First-principles data

Al$_2$GaF$_9$ [#164]
functional: PET-MAD-S 1.6 (machine-learned potential)
remark: without LO-TO splitting
maximum zone-center phonon frequency (no LO-TO splitting): 764 1/cm

In2GaAlN4 [P3m1], P3m1 atomic arrangement with 40% mixed pairs
functional: GFN1-xTB (tight binding)
E − E(P3m1 order, 20% unlike pairs): -20.07 meV atom⁻¹